First-principles data

LaF₂Cl (space group R-3m, #166) | CHGNet 0.3.0+D3(BJ) (machine-learned potential) (remark: without LO-TO splitting) | highest optical phonon frequency at Γ: 326 cm⁻¹
Be₂SnSiAs₄ (space group I-4, #82), +0.8% (110) biaxial strain | HSE06 hybrid DFT (remark: without LO-TO splitting) | highest optical phonon frequency at Γ: 548 cm⁻¹